Computed values

Within HSE06, substitutional N at the O site in a-InGaZnO with In:Ga:Zn = 4:1:1 (where the removed O had bonds to Ga (1.98 Å), Zn (2.05 Å) and In (2.11 and 2.21 Å)) (remark: a learned potential made the glass; not checked against measurements, and a related check on crystals missed; the RPA puts such levels lower in energy; one site in one model; may include the glass's own relaxation; includes a lasting rearrangement of the glass) is found to have a transition level below conduction band (+1/-1) of 0.54 eV.
Within HISS, a single H trapped at an O vacancy in amorphous In–Ga–O with an In:Ga cation ratio of 1:5 (averaged over sites) (remark: a learned potential made the glass; not checked against measurements; some of its traps are shallow in r2SCAN, and may ionise in a larger cell) is found to have a transition level below conduction band (+1/-1) of -0.02 eV and a transition level below conduction band (+1/-1, after any downhill hop at each charge) of -0.11 eV.
F_O in a-InGaZnO4 (cooling rate 3 K/ps) (3-fold O site, pre-defect bonds to Ga of 1.89/1.89/1.92 Å) was studied in HSE06 (relaxed in HSE06) (remark: a learned potential made the glass; not checked against measurements; one site in one model; includes a lasting rearrangement of the glass), where its transition level below conduction band (+1/-1) equals -0.62 eV.
Within HSE06 (relaxed in HSE06), interstitial H in amorphous Ga2O3 (180-atom sample no. 2) (remark: a learned potential made the glass; not checked against measurements; the RPA puts such levels lower in energy) is found to have a transition level below conduction band (+1/-1, between each charge's most stable site, counting only the hydride at -1) of 0.13 eV and a transition level below conduction band (+1/-1, between each charge's most stable site) of 0.13 eV.
self-trapped holes (peroxide, charge state +2) in amorphous Ga-Zn-O (Ga:Zn = 1:1) (on atoms within a few Å of an O site at the top of the valence band, originally bonded to Zn at 1.86 Å, Ga at 1.97 Å, Zn at 2.01 Å, Zn at 2.01 Å) was studied in HISS (remark: a learned potential made the glass; not checked against measurements, and a related check on crystals missed; one site in one model), where its transition level below conduction band (+2/0) equals 2.22 eV and its transition level above valence band (+2/0) equals 1.24 eV.
interstitial H in amorphous In-Ga-Zn-O with an In:Ga:Zn atomic ratio of 1:1:4 (156-atom cell, configuration 4) was studied in DD-PBE0 (remark: a learned potential made the glass; not checked against measurements), where its transition level below conduction band (+1/-1, between each charge's most stable site, counting only the hydride at -1) equals -0.12 eV and its transition level below conduction band (+1/-1, between each charge's most stable site) equals 0.39 eV.
Within HSE06, substitutional F at the O site in a-InGaZnO with In:Ga:Zn = 10:1:1 (O site, originally CN = 4 with r(O–In) = 2.15, 2.15, 2.21, 2.21 Å) (remark: a learned potential made the glass; not checked against measurements; one site in one model) is found to have a transition level below conduction band (+1/-1) of -1.92 eV.
Within HSE06 (relaxed in HSE06), interstitial oxygen in amorphous indium zinc oxide (In:Zn = 1:3) (at a site where it rests at charge 0 as a peroxide ion, with O bonded to Zn at 1.94 Å, In at 2.17 Å, and O bonded to Zn at 1.98 Å, In at 2.24 Å, In at 2.63 Å) (remark: a learned potential made the glass; not checked against measurements, and a related check on crystals missed; one site in one model; includes a lasting rearrangement of the glass) is found to have a transition level below conduction band (-1/-2) of 1.08 eV, a transition level above valence band (0/-2) of 1.53 eV and a transition level above valence band (-1/-2) of 1.09 eV.
Within HISS, interstitial H in amorphous In-Ga-Zn-O with an In:Ga:Zn atomic ratio of 1:2:1 (171-atom cell, configuration 7) (remark: a learned potential made the glass; not checked against measurements) is found to have a transition level below conduction band (+1/-1, between each charge's most stable site, counting only the hydride at -1) of -0.15 eV and a transition level below conduction band (+1/-1, between each charge's most stable site) of -0.15 eV.
interstitial O in amorphous In-Ga oxide (In:Ga = 2:1) (mean over sites) was studied in HISS (remark: a learned potential made the glass; not checked against measurements, and a related check on crystals missed), where its transition level below conduction band (0/-2) equals 1.24 eV and its transition level above valence band (0/-2) equals 2.14 eV.
interstitial oxygen in amorphous indium zinc oxide (In:Zn = 5:1) (at a site where it rests at charge 0 as a peroxide ion, with O bonded to In at 2.19 Å, In at 2.26 Å, In at 2.37 Å, and O bonded to In at 2.18 Å, Zn at 2.20 Å, In at 2.23 Å) was studied in DD-PBE0 (remark: a learned potential made the glass; not checked against measurements, and a related check on crystals missed; one site in one model), where its transition level below conduction band (0/-2) equals 0.80 eV and its transition level above valence band (0/-2) equals 1.72 eV.
a single H trapped at an O vacancy in amorphous Ga–Zn–O with an Ga:Zn cation ratio of 1:2 (7-site average, local environment 1 Ga + 3 Zn) was studied in HSE06 (remark: a learned potential made the glass; not checked against measurements; the RPA puts such levels lower in energy; some of its traps are shallow in r2SCAN, and may ionise in a larger cell), where its transition level below conduction band (+1/-1) equals -0.30 eV and its transition level below conduction band (+1/-1, after any downhill hop at each charge) equals -0.34 eV.
Within HISS, interstitial O in amorphous In-Ga-Zn oxide (In:Ga:Zn = 1:3:6) (at a site where it rests at charge 0 as a peroxide ion, with O bonded to Zn at 1.97 Å, In at 2.19 Å, and O bonded to Ga at 1.86 Å, Zn at 2.13 Å, Zn at 2.23 Å) (remark: a learned potential made the glass; not checked against measurements, and a related check on crystals missed; a single hole may be bound too weakly; one site in one model; a lower form of another sort isn't counted) is found to have a transition level below conduction band (0/-1) of 1.01 eV, a transition level below conduction band (-1/-2) of 2.37 eV, a transition level above valence band (0/-1) of 2.51 eV and a transition level above valence band (-1/-2) of 1.15 eV.
Within DD-PBE0, an O vacancy in amorphous In-Ga-Zn oxide (In:Ga:Zn = 2:3:1) (mean over sites) (remark: a learned potential made the glass; not checked against measurements; some of its traps are shallow in r2SCAN, and may ionise in a larger cell) is found to have a transition level below conduction band (+2/0) of 0.38 eV, a transition level below conduction band (+2/0, after any downhill hop at each charge) of 0.23 eV and a transition level below conduction band (+2/0, with both charges kept at one site) of 0.50 eV.
interstitial oxygen in amorphous indium zinc oxide (In:Zn = 2:1) (at a site where it rests at charge 0 as a peroxide ion, with O bonded to Zn at 2.03 Å, In at 2.18 Å, Zn at 2.44 Å, and O bonded to Zn at 2.09 Å, In at 2.28 Å, In at 2.56 Å) was studied in HSE06 (remark: a learned potential made the glass; not checked against measurements, and a related check on crystals missed; the RPA puts such levels lower in energy; one site in one model), where its transition level below conduction band (0/-2) equals 0.34 eV.
Within HISS, substitutional N at the O site in a-InGaZnO with In:Ga:Zn = 5:1:6 (O site coordinated by two In (2.03, 2.09 Å) and two Zn (2.05, 2.44 Å) in the pristine host) (remark: a learned potential made the glass; not checked against measurements, and a related check on crystals missed; a single hole may be bound too weakly; one site in one model) is found to have a transition level below conduction band (+1/0) of 0.63 eV, a transition level below conduction band (0/-1) of 0.75 eV, a transition level above valence band (+1/0) of 2.47 eV and a transition level above valence band (0/-1) of 2.35 eV.
interstitial O2 in amorphous In-Zn-O (In:Zn = 1:1) (at a site beside a void where it rests at charge 0 as a triplet O2 molecule, with O bonded to Zn at 2.39 Å, and O bonded to Zn at 2.46 Å) was studied in HISS (remark: a learned potential made the glass; not checked against measurements, and a related check on crystals missed; one site in one model), where its transition level below conduction band (0/-1) equals 1.13 eV.
O interstitial in amorphous In2O3 (at a site where it rests at charge 0 as a peroxide ion, with O bonded to In at 2.24 Å, In at 2.37 Å, In at 2.47 Å, and O bonded to In at 2.28 Å, In at 2.29 Å, In at 2.31 Å) was studied in HISS (remark: a learned potential made the glass; not checked against measurements, and a related check on crystals missed; a single hole may be bound too weakly; one site in one model), where its transition level below conduction band (0/-1) equals 0.47 eV, its transition level below conduction band (-1/-2) equals 1.17 eV, its transition level above valence band (0/-1) equals 2.60 eV and its transition level above valence band (-1/-2) equals 1.90 eV.
Within HSE06 (relaxed in HSE06), F on O's site in amorphous In-Zn oxide (In:Zn = 1:2) (at an O site originally bonded to Zn at 1.95 Å, Zn at 2.03 Å, In at 2.12 Å, In at 2.51 Å) (remark: a learned potential made the glass; not checked against measurements; one site in one model) is found to have a transition level below conduction band (+1/-1) of -0.92 eV.
interstitial O in amorphous Ga-Zn oxide (Ga:Zn = 1:5) (at a site where it rests at charge 0 as a peroxide ion, with O bonded to Zn at 1.99 Å, Zn at 2.02 Å, and O bonded to Zn at 2.05 Å, Zn at 2.12 Å) was studied in HSE06 (relaxed in HSE06) (remark: a learned potential made the glass; not checked against measurements, and a related check on crystals missed; one site in one model), where its transition level below conduction band (0/-1) equals 1.23 eV, its transition level below conduction band (-1/-2) equals 1.23 eV, its transition level above valence band (0/-2) equals 1.29 eV, its transition level above valence band (0/-1) equals 1.30 eV and its transition level above valence band (-1/-2) equals 1.29 eV.
Cl_N in free-standing monolayer h-BN was studied in r2SCAN+rVV10+SOC (remark: the conduction band edge is a weakly bound state; such values missed their lab check), where its transition level below conduction band (+2/+1) equals 5.96 eV, its transition level below conduction band (+1/0) equals 5.47 eV and its transition level below conduction band (0/-1) equals 0.42 eV.
Within r²SCAN, self-trapped holes (a peroxide at charge +2) in amorphous In-Ga-Zn oxide (In:Ga:Zn = 2:1:2) (mean over sites at the top of the valence band) (remark: a learned potential made the glass; not checked against measurements, and a related check on crystals missed) is found to have a transition level below conduction band (+2/0) of 1.32 eV and a transition level above valence band (+2/0) of -0.09 eV.
the N_O defect in a-In-Ga-O (In/Ga = 1/1) (on a threefold-coordinated O site with Ga (1.84, 1.84 Å) and In (2.18 Å) neighbors in the pristine host) was studied in HSE06 (remark: a learned potential made the glass; not checked against measurements, and a related check on crystals missed; the RPA puts such levels lower in energy; one site in one model; includes a lasting rearrangement of the glass), where its transition level below conduction band (+1/-1) equals 0.36 eV.
Within DD-PBE0, N on O's site in amorphous In-Ga-Zn oxide (In:Ga:Zn = 2:2:1) (at an O site originally bonded to Ga at 1.79 Å, In at 2.10 Å, In at 2.12 Å) (remark: a learned potential made the glass; not checked against measurements, and a related check on crystals missed; one site in one model) is found to have a transition level below conduction band (+1/-1) of 1.55 eV and a transition level above valence band (+1/-1) of 2.15 eV.
Within DD-PBE0, substitutional N at the O site in a-InGaZnO with In:Ga:Zn = 5:1:3 (on a host O site, original nearest neighbours Zn (1.90 Å), Zn (2.10 Å), In (2.11 Å) and In (2.15 Å)) (remark: a learned potential made the glass; not checked against measurements, and a related check on crystals missed; one site in one model) is found to have a transition level below conduction band (+1/-1) of 0.91 eV and a transition level above valence band (+1/-1) of 1.97 eV.
interstitial oxygen in amorphous indium gallium oxide (In:Ga = 3:1) (site optimized at q = 0 to a peroxide unit, with In neighbors 2.13, 2.32 and 2.38 Å from one O and 2.14 and 2.15 Å from the other) was studied in HISS (remark: a learned potential made the glass; not checked against measurements, and a related check on crystals missed; a single hole may be bound too weakly; one site in one model; includes a lasting rearrangement of the glass), where its transition level below conduction band (0/-1) equals 1.12 eV, its transition level below conduction band (-1/-2) equals 1.62 eV, its transition level above valence band (0/-1) equals 2.13 eV and its transition level above valence band (-1/-2) equals 1.62 eV.
an O-O dimer formed by self-trapped holes (peroxide, defect charge +2) in an amorphous oxide with cation ratio In:Ga:Zn = 3:2:1 (localized within a few Å of an O site at the valence band maximum, originally coordinated by two Zn (1.89, 1.95 Å) and one In (2.00 Å)) was studied in HISS (remark: a learned potential made the glass; not checked against measurements, and a related check on crystals missed; one site in one model), where its transition level below conduction band (+2/0) equals 2.14 eV and its transition level above valence band (+2/0) equals 1.31 eV.